First-principles data

Within HSE06 on r²SCAN geometries, an In atom (bonded to 5 O; 2.63 Å from the defect) at interstitial H (charge +1; as a hydroxyl; nearest metals Zn at 2.5 Å, In at 2.6 Å, In at 2.6 Å, In at 2.7 Å and Ga at 2.9 Å) in amorphous InGaZnO4 of low density (5.53 g/cm³) (remark: such values missed their lab check, which had only other elements; a learned potential made the glass) is found to have a ¹¹⁵In NMR quadrupolar coupling parameter C_Q of 361 MHz.